Computed values

[optB88-vdW] MgYSn2 (P4/mmm): density of states within about 0.2 eV of the Fermi level = 0.469 states/eV per atom, mean Fermi velocity = 7.259 10⁵ m/s